Calculated properties

[r2SCAN+rVV10] AlEt3 adsorbed on Ru(0001), with a quarter layer of O in hcp hollows (2×2), coverage 0.99 × 10¹⁴ cm⁻², molecular state: shortest H-Ru bond length between adsorbate and surface = 1.97 Å, shortest Al-O bond length between adsorbate and surface = 1.87 Å, largest change in carbon-hydrogen bond length on adsorption = 0.047 Å, largest change in aluminum-carbon bond length on adsorption = 0.038 Å, largest Δd(C-C) on adsorption = -0.013 Å